Calculated properties

| Formula | Functional | Remark | Index of refraction at 1550 nm |
|---|---|---|---|
| amorphous Sb60S30Te10 | r2SCAN with HSE06's shift | a learned potential made the glass | 4.570 |
| a-GeSbSe (atomic ratio Ge:Sb:Se = 15:50:35) | r2SCAN with HSE06's shift | a learned potential made the glass | 4.756 |
| a-AsSbTeSe (atomic ratio As:Sb:Te:Se = 41:20:30:9) | r2SCAN with HSE06's shift | a learned potential made the glass | 4.543 |
| amorphous Ge14Sb5S50Te31 | r2SCAN with HSE06's shift | a learned potential made the glass | 2.939 |
| a-GeSbSe (atomic ratio Ge:Sb:Se = 13:30:57) | r2SCAN with HSE06's shift | a learned potential made the glass | 3.224 |
| amorphous Sb23As7Ge7Te63 | r2SCAN with HSE06's shift | a learned potential made the glass | 4.943 |
| a-GeSbSe (atomic ratio Ge:Sb:Se = 28:42:30) | r2SCAN with HSE06's shift | a learned potential made the glass | 4.850 |
| a-GeSbTeSe (atomic ratio Ge:Sb:Te:Se = 24:20:30:26) | r2SCAN with HSE06's shift | a learned potential made the glass | 3.968 |
| amorphous Ge21Sb15Te45Se19 | r2SCAN with HSE06's shift | a learned potential made the glass | 3.901 |
| amorphous Sb41Te59 | r2SCAN with HSE06's shift | a learned potential made the glass | 5.085 |
| a-GeSbTeSe (atomic ratio Ge:Sb:Te:Se = 11:11:12:66) | r2SCAN with HSE06's shift | a learned potential made the glass | 3.045 |
| a-InAsTe (atomic ratio In:As:Te = 11:50:39) | r2SCAN with HSE06's shift | a learned potential made the glass | 4.240 |
| amorphous As40Se45Te10S5 | r2SCAN with HSE06's shift | a learned potential made the glass | 3.021 |
| a-GeTeS (atomic ratio Ge:Te:S = 50:27:23) | r2SCAN with HSE06's shift | a learned potential made the glass | 4.126 |
| a-GeSiTeS (atomic ratio Ge:Si:Te:S = 11:6:39:44) | r2SCAN with HSE06's shift | a learned potential made the glass | 3.159 |
| a-GaTeS (atomic ratio Ga:Te:S = 9:53:38) | r2SCAN with HSE06's shift | a learned potential made the glass | 3.924 |
| amorphous Si15Ge10Te40Se35 | r2SCAN with HSE06's shift | a learned potential made the glass | 3.049 |
| a-GeSbSeS (atomic ratio Ge:Sb:Se:S = 12:19:64:5) | r2SCAN with HSE06's shift | a learned potential made the glass | 2.858 |
| a-GeTe (atomic ratio Ge:Te = 33:67) | r2SCAN with HSE06's shift | a learned potential made the glass | 4.642 |
| amorphous Ge50As19S31 | r2SCAN with HSE06's shift | a learned potential made the glass | 3.919 |
| a-PTeS (atomic ratio P:Te:S = 15:50:35) | r2SCAN with HSE06's shift | a learned potential made the glass | 3.865 |
| a-SiSeS (atomic ratio Si:Se:S = 15:62:23) | r2SCAN with HSE06's shift | a learned potential made the glass | 2.271 |
| a-GeTeSe (atomic ratio Ge:Te:Se = 11:39:50) | r2SCAN with HSE06's shift | a learned potential made the glass | 3.683 |
| a-GeSbTeSe (atomic ratio Ge:Sb:Te:Se = 20:5:25:50) | r2SCAN with HSE06's shift | a learned potential made the glass | 2.980 |
| a-GeSiTeSe (atomic ratio Ge:Si:Te:Se = 46:15:5:34) | r2SCAN with HSE06's shift | a learned potential made the glass | 3.773 |
| amorphous P15Se55S30 | r2SCAN with HSE06's shift | a learned potential made the glass | 2.410 |
| amorphous Ge30Te50Se20 | r2SCAN with HSE06's shift | a learned potential made the glass | 3.869 |
| amorphous As50Sb12Sn8Te30 | r2SCAN with HSE06's shift | a learned potential made the glass | 4.918 |
| amorphous P15Se62S23 | r2SCAN with HSE06's shift | a learned potential made the glass | 2.489 |
| a-GeSeS (atomic ratio Ge:Se:S = 5:35:60) | r2SCAN with HSE06's shift | a learned potential made the glass | 2.228 |
| amorphous Sb19Ge14Se47Te20 | r2SCAN with HSE06's shift | a learned potential made the glass | 3.199 |
| amorphous Ge18As5Te40S37 | r2SCAN with HSE06's shift | a learned potential made the glass | 2.999 |